Simulation summary

## Sr4Zr4O11 in P1
r2SCAN results
bulk modulus K: 141 GPa

## Sc3Zr2TiN6 in C2/m
r2SCAN results
scandium 3d occupation number per atom: 1.5
DOS-weighted average of E − E_F over occupied Sc 3d states: -4.06 eV
zirconium 4d occupation number per atom: 2.3
DOS-weighted average of E − E_F over occupied Zr 4d states: -4.55 eV
titanium 3d occupation number per atom: 2.4
DOS-weighted average of E − E_F over occupied Ti 3d states: -3.51 eV

## LaMg2ZnP3 in P6_3/mmc
r2SCAN shifted to the HSE06 gap results
n_∞: 2.97
high-frequency dielectric constant ε_∞: 8.80
n at 589 nm: 3.93
long-wavelength birefringence: 0.180
birefringence at 589 nm: 0.354
direct absorption edge (α = 1 μm⁻¹): 2.03 eV

## LaPd2Al3 in P6/mmm
r2SCAN results
worst-axis ρ_0λ: 15.8 ×10⁻¹⁶ Ω m²

## HfTi2O in Cmmm
r2SCAN results
shear elastic modulus: 107 GPa
Young's modulus E: 263 GPa
Poisson ratio (ν): 0.23
crystal density: 8.31 g/cm^3
bulk modulus: 160 GPa
universal elastic anisotropy (A_U): 0.11

## Mn2BrCl3 in C2/m
r2SCAN+U+rVV10 results
Curie-Weiss temperature θ_CW: 10 K

## Sc6Ga2C in Fm-3m
r2SCAN results
carbon 2p occupation number per atom: 3.4
DOS-weighted average of E − E_F over occupied C 2p states: -3.26 eV

## Mn5Ru6Ga in Cmmm
r2SCAN results
logarithmic volume derivative of the magnetic moment: 1.19
bulk modulus: 207 GPa

## Rb2CaCeSe4 in P2/m
r2SCAN+rVV10 results
energy spacing of the two uppermost valence bands: 0.06 eV

## GeAs2 (germanium diarsenide) in Pbam
r2SCAN + SOC results
VB spin splitting: 0.00 meV
valence-band spin-splitting constant: 0.00 eV Å
conduction-band spin splitting: 0.00 meV
SOC-induced spin-splitting parameter α (conduction band): 0.00 eV Å

## Ag4CuF5 in I4/m
r2SCAN results
Ag 4d PDOS at E_F (states/eV/Ag atom): 0.048
Cu 3d PDOS at E_F (states/eV/Cu atom): 0.79
F 2p PDOS at E_F (states/eV/F atom): 0.080

## LaHBrCl in R3m
r2SCAN+rVV10 results
electric field gradient V_zz at Cl: -0.25 ×10²¹ V/m²
quadrupole asymmetry parameter for chlorine: 0.00
Cl quadrupolar coupling magnitude: 0.503 MHz
frequency of the uppermost Cl NQR line: 0.251 MHz